formula & case & method & remark & electrostatic potential offset of the upper vacuum from the lower vacuum at path coordinate s = 2.22 Å [V] \\
\hline
an α-In2Se3-type monolayer of Ga2S3 & at +4% biaxial strain, uniform polarization reversal at fixed lattice, starting with the fourfold metal below and sixfold above, s is the path length over all atoms & r2SCAN+rVV10 & not checked against measurements & 0.00 \\